Computed values

At the HSE level, UPt2Si2 (I4/mmm) (remark: doubtful: it includes the strain energy of another functional's geometry) shows a ΔE_f of -1.02 eV/atom.
At the AM05 level, TaNiCo2 (P4/mmm) (remark: doubtful: it includes the strain energy of another functional's geometry) shows a ΔE_f of -0.29 eV/atom.
At the GGA-PBEsol level, K2Li4Ac2BiSb3 (Cm) shows a ΔE_f of -0.78 eV/atom.
According to GGA-PBEsol, Lu4InGaN2 (P-6m2) has a ΔE_f of -1.15 eV/atom.
According to GGA-PBEsol, Cs4MoS4 (P-43m) has a ΔE_f of -0.90 eV/atom.
According to PET-OMat-S (machine-learned potential), MgSnC2N4 (R-3m) has a ΔE_f of -0.23 eV/atom.
According to GGA-PBEsol, Mg2Hg3SSe4 (R3m) has a ΔE_f of -0.61 eV/atom.
At the GGA-PBEsol level, AuAlSe2 (I-42d) shows a ΔE_f of -0.44 eV/atom.